{"compound": "amorphous InGaO_x (In/Ga = 3/1)", "system": "18 Ga atoms, no defects, quench #5", "method": "HSE06 on r2SCAN geometries", "remark": "such values missed their lab check; a learned potential made the glass", "mean absolute C_Q(⁷¹Ga) (all sites) [MHz]": 15.0, "mean absolute value of C_Q (eQV_zz/h) for ⁷¹Ga in the 9 GaO4 units [MHz]": 17.1, "mean absolute value of C_Q (eQV_zz/h) for ⁷¹Ga in the 7 GaO5 units [MHz]": 13.2}
{"compound": "amorphous In-Ga oxide (In:Ga = 2:1)", "system": "24 Ga atoms, defect-free, quenched sample 5", "method": "HSE06 on r2SCAN geometries", "remark": "such values missed their lab check; a learned potential made the glass", "mean absolute C_Q(⁷¹Ga) (all sites) [MHz]": 18.8, "mean absolute value of C_Q (eQV_zz/h) for ⁷¹Ga in the 10 GaO4 units [MHz]": 20.8, "mean absolute value of C_Q (eQV_zz/h) for ⁷¹Ga in the 13 GaO5 units [MHz]": 17.6}